Computed values

Within RPBE, Ti substituting for Al at the metastable form of the coincidence interface of RuAl(110) with O-terminated α-quartz SiO2(0001) (1 solute per 1.26 nm², 10:6 surface unit cell match, twist angle 0°, SiO₂ strain 1.1% and -1%) (remark: not checked against measurements; an idealized interface, with no sites tried inside the SiO2; the partner has distorted; the clean interface may be only metastable; the host has moments that may be an artifact; the interface was relaxed in a higher electronic state) is found to have an energy change on moving the solute from a substitutional site in bulk RuAl to the most stable segregation site of 0.01 eV. Cl substituting for Ru at the coincidence interface of RuAl(110) with Si-terminated 3C-SiC(111) (substituting on the most compressed Ru site, one solute atom per 1.64 nm², matched at 13:20 surface cells, rotated by 16.1°, SiC strained by 0.8% and -1.3%) was studied in r2SCAN (remark: not checked against measurements; an idealized interface, with no sites tried inside the SiC; the host has moments that may be an artifact), where its segregation energy relative to a substitutional site in bulk RuAl (negative = favorable segregation) equals 0.15 eV.